First-principles data

DFT-r2SCAN predicts that F on O's site next to a vacancy of Zn in wurtzite ZnO (space group P63mc) has a lowest energy found at a separation of 3.23 Å relative to the nearest-neighbor pair (charge state -1) of 0.85 eV, a lowest energy found at a separation of 3.79 Å relative to the nearest-neighbor pair (charge state -1) of 0.85 eV and a lowest energy found at a separation of 4.57 Å relative to the nearest-neighbor pair (charge state -1) of 0.84 eV.